Calculated properties

When a (100) slab of Ca<sub>2</sub>Au<sub>2</sub>Pb (P4/mbm) (film thickness 3.9 Å) is calculated with DFT-LDA, the WF is 3.53 eV. When a nanosheet of Nb<sub>2</sub>SSe<sub>3</sub> is calculated with optB86b-vdW (remark: doubtful), the WF is 5.75 eV. We ran r²SCAN on the (100) surface of Cu3Al4 (C2/m) (8.7 Å film) and found that its WF is 4.39 eV. Experimentally, the (111) surface of Ag (Fm-3m) has a work function of 4.5 eV (single crystal, (111) face, 298 K, UPS secondary electron cutoff). When a (111) slab of Ag (film thickness 16.8 Å) is calculated with GGA-PBE, the WF is 4.49 eV. When a (100) slab of TaWN<sub>2</sub> (Pmn2<sub>1</sub>) (film thickness 4.6 Å) is calculated with r²SCAN, the WF is 3.43 eV. When a (100)-cut slab of AgIn (thickness: approx. 7 Å, indexing: ordered cell, substitution: Bi for outermost In) is calculated with GGA-PBEsol, the WF is 4.20 eV. We ran DFT-LDA on the (100) surface of Ca4Bi2O (I4/mmm) (11.8 Å film) and found that its WF is 2.83 eV. When a (001) slab of CuS<sub>2</sub> (Pa-3) (film thickness 5.7 Å) is calculated with DFT-LDA, the WF is 5.52 eV. We ran DFT-LDA on a (100) film of FeCoNi (about 12 Å thick ({0001} on the underlying hexagonal axes), with Rh for the outermost Co) and found that its WF is 5.41 eV. When a (010) slab of VMo<sub>2</sub>GeSi<sub>5</sub> (Cm) (film thickness 9.0 Å) is calculated with GGA-PBEsol, the WF is 4.26 eV. When a (100) slab of SnSi (I-4m2) (film thickness 16.1 Å) is calculated with RPBE, the WF is 3.92 eV. We ran r²SCAN on a (001) slab of pyrite-type AuSb<sub>2</sub> (film thickness 13.6 Å) and found that its WF is 4.48 eV. When a (100) slab of YSc<sub>3</sub>In<sub>2</sub>N<sub>6</sub> (C2/m) (film thickness 14.6 Å) is calculated with DFT-LDA, the WF is 4.13 eV. We ran r2SCAN+rVV10 on a nanosheet of TiSeTe (P3m1) (1-layer) (remark: doubtful) and found that its WF is 4.84 eV. We ran GGA-PBE on the (100) surface of CoB (Pnma) (10.2 Å film) and found that its WF is 4.35 eV. We ran GGA-PBEsol on a neutral Se antisite on the Sb site (SeSb) (next to 3 Se and 3 Te) in a sheet of BiSb<sub>3</sub>Se<sub>3</sub>Te<sub>3</sub> (supercell size: 20 atoms) (remark: doubtful) and found that its WF is 5.27 eV.